compound & case & method & remark & result \\
\hline
zirconium diffusion along the Σ11 (113)[1-10] symmetric tilt grain boundary in face-centered cubic rhodium & - & PBEsol & the same calculation in r2SCAN missed its lab check & [1-10] diffusion activation energy, migration plus any defect formation 2.66 eV; [33-2] diffusion activation energy, migration plus any defect formation 3.49 eV; activation energy difference relative to bulk diffusion, along the easiest direction -1.14 eV; E$_{a}$,gb(min) − E$_{a}$,bulk + ΔE$_{seg}$ -1.45 eV \\
Cu self-diffusion along the coincidence interface of Cu(111) with Ti-terminated TiN(111) & lattices matched 4:3 by surface cells, in-plane rotation 30°, TiN lattice strained to fit by -2.4% and -2.4% & PBEsol & the same calculation in r2SCAN missed its lab check; an idealized interface & [-101] diffusion activation energy, migration plus any defect formation 1.53 eV; [1-21] diffusion activation energy, migration plus any defect formation 1.53 eV; activation energy difference relative to bulk diffusion, along the easiest direction -0.54 eV \\
rhenium diffusion along the Σ5 (310)[001] symmetric tilt grain boundary in fcc iridium & - & RPBE & the same calculation in r2SCAN missed its lab check & [001] diffusion activation energy, migration plus any defect formation 2.45 eV \\
intragranular diffusion of Ti in bulk Cu & - & RPBE+D4 & the same calculation in r2SCAN missed its lab check & overall diffusion activation energy (migration plus any defect formation) 2.40 eV \\
W diffusion in bulk Ru & - & RPBE & the same calculation in r2SCAN missed its lab check & overall diffusion activation energy (migration plus any defect formation) 4.90 eV \\
N diffusion along the Σ3(112)[1-10] symmetric tilt GB in bcc W & - & r2SCAN & this method missed its lab check & [1-10] diffusion activation energy, migration plus any defect formation 1.93 eV; [11-1] diffusion activation energy, migration plus any defect formation 2.11 eV; activation energy difference relative to bulk diffusion, along the easiest direction 1.11 eV; E$_{a}$,gb(min) − E$_{a}$,bulk + ΔE$_{seg}$ -0.73 eV \\